formula; space group; case; theory; result
Pt₂B; Pnnm; (010) slab, 8.4 Å film; r2SCAN meta-GGA; work function 5.04 eV
K2NiF6; Fm-3m; (110) surface, 5.7 Å film; HSE06 hybrid DFT; calculated band gap 4.81 eV
MgZn7O8; C2; neutral Li interstitial, 32-atom cell, from the pure elements; SevenNet-l3i5 (machine-learned potential); defect formation energy -0.67 eV
RbHS; R3m; (11-20) surface, 10.3 Å film; HSE06 hybrid DFT; ionization energy 5.33 eV